Simulation summary

Task: estimate the hybrid DFT (HSE06) result for Sr$_{5}$(BO$_{3}$)$_{3}$F [Pnma, no. 62].
Answer: theoretical electronic band gap 6.0 eV

Q: What does DFT (r2SCAN) give for Li$_{2}$AgF$_{4}$ [C2/c, no. 15]?
A: The main component V$_{zz}$ of the EFG tensor at Ag is -8.85 ×10²¹ V/m² and the EFG asymmetry parameter η at the Ag site is 0.42.

Task: estimate the DFT (r2SCAN) result for BaGe7P12 [R-3].
Answer: avg. Bader vol. (Ba) 29.3 Å³, avg. Bader vol. (Ge) 16.7 Å³ and avg. Bader vol. (P) 24.2 Å³

Task: estimate the r2SCAN+rVV10 result for Pb$_{7}$TeBr$_{12}$ [R$\bar{3}$, no. 148].
Answer: occupied Te 5p band centre relative to the VBM -1.23 eV, n(Br 4p) per atom summed over filled states 5.4 and occupied Br 4p band centre relative to the VBM -1.96 eV